{"formula": "Al-substituted, oxygen-deficient TiO₂ (α-PbO₂ type, 2 Ti replaced and 1 O removed per 12 f.u.)", "case": "one quasi-random realization, no residual stress", "xc": "PBEsol", "remark": "the same calculation in r2SCAN+rVV10 missed its lab check; these methods wrongly put other TiO2 phases below rutile; the α-PbO2-type cell's phonons weren't tested", "total energy referenced to the rutile polymorph [meV per formula unit]": 6.7}
{"formula": "α-PbO2-type TiO2 with 2 Ga for Ti and 1 O vacancy in 16 formula units", "case": "lowest arrangement found, stress-free", "xc": "LDA", "remark": "the same calculation in r2SCAN+rVV10 missed its lab check; these methods wrongly put other TiO2 phases below rutile; the α-PbO2-type cell's phonons weren't tested", "total energy referenced to the rutile polymorph [meV per formula unit]": 4.8}
{"formula": "anatase-phase TiO₂ in which 2 Sc and 1 Mo replace Ti atoms in a cell of 8 formula units", "case": "lowest-energy config. found, stress σ = 0", "xc": "PBEsol", "remark": "the same calculation in r2SCAN+rVV10 missed its lab check; these methods wrongly put other TiO2 phases below rutile", "total energy referenced to the rutile polymorph [meV per formula unit]": -33.5}
{"formula": "anatase TiO₂ co-doped with 1 N substituting for O and 1 interstitial H per 8 formula units", "case": "lowest-energy config. found, stress σ = 0", "xc": "r²SCAN+rVV10", "remark": "this method missed its lab check; these methods wrongly put other TiO2 phases below rutile", "total energy referenced to the rutile polymorph [meV per formula unit]": -15.7}
{"formula": "α-PbO2-type TiO2 with 4 Ta for Ti and 1 Ti vacancy in 12 formula units", "case": "lowest-energy config. found, stress σ = 0", "xc": "PBEsol", "remark": "the same calculation in r2SCAN+rVV10 missed its lab check; the rutile cell can't hold a distortion that may lower it; these methods wrongly put other TiO2 phases below rutile; the α-PbO2-type cell's phonons weren't tested", "total energy referenced to the rutile polymorph [meV per formula unit]": -23.3}
{"formula": "anatase TiO2 with 1 Al for Ti and 1 Ta for Ti in 8 formula units", "case": "lowest arrangement found, stress-free", "xc": "LDA", "remark": "the same calculation in r2SCAN+rVV10 missed its lab check; these methods wrongly put other TiO2 phases below rutile", "total energy referenced to the rutile polymorph [meV per formula unit]": -30.2}
{"formula": "Pb-substituted anatase TiO₂ with 1 Pb on the Ti sublattice and 1 vacancy on the O sublattice per 12 f.u.", "case": "lowest-energy config. found, stress σ = 0", "xc": "HSE06 on r²SCAN+rVV10 geometries", "remark": "the same calculation in r2SCAN+rVV10 missed its lab check; the rutile cell is partly reconstructed; the rutile cell can't hold a distortion that may lower it; the anatase cell is partly reconstructed; these methods wrongly put other TiO2 phases below rutile", "total energy referenced to the rutile polymorph [meV per formula unit]": -129.6}
{"formula": "alpha-PbO₂-type polymorph of TiO₂ with 1 scandium and 1 tantalum co-substituted for titanium in every 8 formula units", "case": "lowest-energy config. found, stress σ = 0", "xc": "HSE06 on r²SCAN+rVV10 geometries", "remark": "the same calculation in r2SCAN+rVV10 missed its lab check; these methods wrongly put other TiO2 phases below rutile; the α-PbO2-type cell's phonons weren't tested", "total energy referenced to the rutile polymorph [meV per formula unit]": -14.8}
{"formula": "brookite TiO2 with 7 Ge for Ti in 8 formula units", "case": "one quasi-random cell, stress-free", "xc": "LDA", "remark": "the same calculation in r2SCAN+rVV10 missed its lab check; these methods wrongly put other TiO2 phases below rutile; the brookite cell's phonons weren't tested", "total energy referenced to the rutile polymorph [meV per formula unit]": 146.2}
{"formula": "anatase-phase TiO₂ in which 2 Al and 2 Ta replace Ti atoms in a cell of 8 formula units", "case": "lowest-energy config. found, stress σ = 0", "xc": "LDA", "remark": "the same calculation in r2SCAN+rVV10 missed its lab check; these methods wrongly put other TiO2 phases below rutile", "total energy referenced to the rutile polymorph [meV per formula unit]": -17.6}
{"formula": "anatase-phase TiO₂ in which germanium replaces 3 of the titanium atoms in 8 formula units", "case": "one quasi-random realization, no residual stress", "xc": "HSE06 on r²SCAN+rVV10 geometries", "remark": "the same calculation in r2SCAN+rVV10 missed its lab check; these methods wrongly put other TiO2 phases below rutile", "total energy referenced to the rutile polymorph [meV per formula unit]": -3.1}
{"formula": "anatase TiO2 with 1 N for O and 1 F for O in 8 formula units", "case": "lowest arrangement found, stress-free", "xc": "LDA", "remark": "the same calculation in r2SCAN+rVV10 missed its lab check; these methods wrongly put other TiO2 phases below rutile", "total energy referenced to the rutile polymorph [meV per formula unit]": -29.9}
{"formula": "anatase-phase TiO₂ in which 2 In and 1 W replace Ti atoms in a cell of 8 formula units", "case": "lowest-energy config. found, stress σ = 0", "xc": "HSE06 on r²SCAN+rVV10 geometries", "remark": "the same calculation in r2SCAN+rVV10 missed its lab check; these methods wrongly put other TiO2 phases below rutile", "total energy referenced to the rutile polymorph [meV per formula unit]": -23.8}
{"formula": "B-substituted anatase TiO₂ with 2 B on the Ti sublattice and 1 vacancy on the O sublattice per 12 f.u.", "case": "lowest-energy config. found, stress σ = 0", "xc": "PBEsol", "remark": "the same calculation in r2SCAN+rVV10 missed its lab check; the rutile cell is partly reconstructed; the rutile cell can't hold a distortion that may lower it; these methods wrongly put other TiO2 phases below rutile", "total energy referenced to the rutile polymorph [meV per formula unit]": -21.4}
{"formula": "Ba-substituted anatase TiO₂ with 1 Ba on the Ti sublattice and 1 vacancy on the O sublattice per 16 f.u.", "case": "lowest-energy config. found, stress σ = 0", "xc": "r²SCAN+rVV10", "remark": "this method missed its lab check; the rutile cell is partly reconstructed; the rutile cell can't hold a distortion that may lower it; the anatase cell is partly reconstructed; these methods wrongly put other TiO2 phases below rutile", "total energy referenced to the rutile polymorph [meV per formula unit]": -1.8}
{"formula": "brookite TiO2 with 1 Pb for Ti and 1 O vacancy in 16 formula units", "case": "lowest arrangement found, stress-free", "xc": "r²SCAN+rVV10", "remark": "this method missed its lab check; the rutile cell is partly reconstructed; the rutile cell can't hold a distortion that may lower it; the brookite cell is partly reconstructed; these methods wrongly put other TiO2 phases below rutile; the brookite cell's phonons weren't tested", "total energy referenced to the rutile polymorph [meV per formula unit]": -45.3}
{"formula": "Pb-substituted, oxygen-deficient TiO₂ (α-PbO₂ type, 1 Ti replaced and 1 O removed per 8 f.u.)", "case": "lowest-energy config. found, stress σ = 0", "xc": "HSE06 on r²SCAN+rVV10 geometries", "remark": "the same calculation in r2SCAN+rVV10 missed its lab check; the rutile cell is partly reconstructed; the α-PbO2-type cell is partly reconstructed; these methods wrongly put other TiO2 phases below rutile; the α-PbO2-type cell's phonons weren't tested", "total energy referenced to the rutile polymorph [meV per formula unit]": -55.0}
{"formula": "Y-substituted anatase TiO₂ with 2 Y on the Ti sublattice and 1 vacancy on the O sublattice per 16 f.u.", "case": "lowest-energy config. found, stress σ = 0", "xc": "LDA", "remark": "the same calculation in r2SCAN+rVV10 missed its lab check; the rutile cell is partly reconstructed; the rutile cell can't hold a distortion that may lower it; the anatase cell is probably only metastable; these methods wrongly put other TiO2 phases below rutile", "total energy referenced to the rutile polymorph [meV per formula unit]": -20.8}
{"formula": "TiO₂ (structure type α-PbO₂) with Sn-for-Ti substitution at a level of 1 Sn per 8 f.u.", "case": "fully relaxed", "xc": "r²SCAN+rVV10", "remark": "this method missed its lab check; these methods wrongly put other TiO2 phases below rutile; the α-PbO2-type cell's phonons weren't tested", "total energy referenced to the rutile polymorph [meV per formula unit]": -32.7}
{"formula": "anatase TiO₂ co-doped with 1 Lu on Ti and 1 F on O sites per 8 formula units", "case": "lowest-energy config. found, stress σ = 0", "xc": "LDA", "remark": "the same calculation in r2SCAN+rVV10 missed its lab check; these methods wrongly put other TiO2 phases below rutile", "total energy referenced to the rutile polymorph [meV per formula unit]": -30.6}
{"formula": "anatase TiO2 with 2 Zn for Ti and 4 Ta for Ti in 12 formula units", "case": "lowest arrangement found, stress-free", "xc": "HSE06 on r²SCAN+rVV10 geometries", "remark": "the same calculation in r2SCAN+rVV10 missed its lab check; these methods wrongly put other TiO2 phases below rutile", "total energy referenced to the rutile polymorph [meV per formula unit]": -60.8}
{"formula": "baddeleyite-type TiO2 with 6 Hf for Ti in 8 formula units", "case": "one quasi-random realization, no residual stress", "xc": "LDA", "remark": "not checked against measurements; these methods wrongly put other TiO2 phases below rutile; the baddeleyite-type cell's phonons weren't tested", "total energy referenced to the rutile polymorph [meV per formula unit]": -185.3}
{"formula": "brookite TiO2 with 4 Al for Ti and 4 Ta for Ti in 8 formula units", "case": "lowest-energy config. found, stress σ = 0", "xc": "HSE06 on r²SCAN+rVV10 geometries", "remark": "the same calculation in r2SCAN+rVV10 missed its lab check; these methods wrongly put other TiO2 phases below rutile; the brookite cell's phonons weren't tested", "total energy referenced to the rutile polymorph [meV per formula unit]": -34.2}
{"formula": "(Sr, F)-codoped TiO₂ in the α-PbO₂ structure (1 Sr_Ti + 2 F_O in 8 f.u.)", "case": "lowest-energy config. found, stress σ = 0", "xc": "LDA", "remark": "the same calculation in r2SCAN+rVV10 missed its lab check; the α-PbO2-type cell is partly reconstructed; these methods wrongly put other TiO2 phases below rutile; the α-PbO2-type cell's phonons weren't tested", "total energy referenced to the rutile polymorph [meV per formula unit]": -26.4}
{"formula": "alpha-PbO₂-type polymorph of TiO₂ with 4 indium and 4 tantalum co-substituted for titanium in every 8 formula units", "case": "lowest-energy config. found, stress σ = 0", "xc": "r²SCAN+rVV10", "remark": "this method missed its lab check; these methods wrongly put other TiO2 phases below rutile; the α-PbO2-type cell's phonons weren't tested", "total energy referenced to the rutile polymorph [meV per formula unit]": -138.4}
{"formula": "TiO₂ (structure type α-PbO₂) with Zr-for-Ti substitution at a level of 1 Zr per 8 f.u.", "case": "fully relaxed", "xc": "PBEsol", "remark": "the same calculation in r2SCAN+rVV10 missed its lab check; these methods wrongly put other TiO2 phases below rutile; the α-PbO2-type cell's phonons weren't tested", "total energy referenced to the rutile polymorph [meV per formula unit]": -39.1}
{"formula": "alpha-PbO₂-type polymorph of TiO₂ with 1 gallium and 1 tantalum co-substituted for titanium in every 16 formula units", "case": "lowest-energy config. found, stress σ = 0", "xc": "PBEsol", "remark": "the same calculation in r2SCAN+rVV10 missed its lab check; these methods wrongly put other TiO2 phases below rutile; the α-PbO2-type cell's phonons weren't tested", "total energy referenced to the rutile polymorph [meV per formula unit]": -20.8}
{"formula": "(Gd, F)-codoped TiO₂ in the α-PbO₂ structure (1 Gd_Ti + 1 F_O in 8 f.u.)", "case": "lowest-energy config. found, stress σ = 0", "xc": "HSE06 on r²SCAN+rVV10 geometries", "remark": "the same calculation in r2SCAN+rVV10 missed its lab check; the α-PbO2-type cell is partly reconstructed; these methods wrongly put other TiO2 phases below rutile; the α-PbO2-type cell's phonons weren't tested", "total energy referenced to the rutile polymorph [meV per formula unit]": -16.6}
{"formula": "anatase TiO₂ co-doped with 1 Ba substituting for Ti and 2 interstitial H per 16 formula units", "case": "lowest-energy config. found, stress σ = 0", "xc": "LDA", "remark": "the same calculation in r2SCAN+rVV10 missed its lab check; the rutile cell is partly reconstructed; the rutile cell can't hold a distortion that may lower it; these methods wrongly put other TiO2 phases below rutile", "total energy referenced to the rutile polymorph [meV per formula unit]": -85.4}
{"formula": "anatase TiO2 with 4 Te for Ti in 8 formula units", "case": "one quasi-random cell, stress-free", "xc": "HSE06 on r²SCAN+rVV10 geometries", "remark": "the same calculation in r2SCAN+rVV10 missed its lab check; functionals give different forms of the rutile cell; the anatase cell is partly reconstructed; functionals give different forms of the anatase cell; these methods wrongly put other TiO2 phases below rutile", "total energy referenced to the rutile polymorph [meV per formula unit]": -120.7}
{"formula": "anatase TiO2 with 7 Sn for Ti in 8 formula units", "case": "one quasi-random cell, stress-free", "xc": "r²SCAN+rVV10", "remark": "this method missed its lab check; these methods wrongly put other TiO2 phases below rutile", "total energy referenced to the rutile polymorph [meV per formula unit]": 264.1}
{"formula": "anatase TiO2 with 1 Be for Ti and 2 interstitial H in 16 formula units", "case": "lowest arrangement found, stress-free", "xc": "PBEsol", "remark": "the same calculation in r2SCAN+rVV10 missed its lab check; the rutile cell is partly reconstructed; the rutile cell can't hold a distortion that may lower it; these methods wrongly put other TiO2 phases below rutile", "total energy referenced to the rutile polymorph [meV per formula unit]": -20.9}